Simulation summary

formula  case  theory  distance from central Se to ligand C [Å]  ∠C–Se–C [°]
gaseous Se(vinyl)2  name: divinylselenium  ωB97X-D3(BJ)  1.894  99
gaseous Se(vinyl)2⁺  doublet, cation of: divinylselenium  ωB97X-D3(BJ)  1.849  102